Computed values

According to DFT (r2SCAN), Nb4Ni2N in Fd-3m has an average Bader volume per Nb atom of 14.7 Å³, an average Bader volume per Ni atom of 14.2 Å³ and an average Bader volume per N atom of 9.9 Å³.
At the hybrid DFT (HSE06) level, monoclinic C4H14Br2N2 in P2_1/c shows a calculated E_gap of 6.13 eV.